compound & theory & remark & energy change on exchange with a surface atom [eV] \\
\hline
W monomer on Ta(110) with a quarter of the first-layer atoms replaced by Zr & r2SCAN+rVV10 & the slab's magnetism may be an artefact; the added element's arrangement is assumed & -0.315 \\